With WC, we obtain for GaIn4P4As (R3m, rhombohedral) a formation enthalpy of -0.21 eV atom⁻¹. With DFT-r2SCAN, we obtain for hcp Pd (P63/mmc) an electronic DOS in a window of about ±0.2 eV centered on the Fermi energy of 2.288 states/eV per atom and a mean Fermi velocity ⟨vF⟩ of 2.469 10⁵ m/s.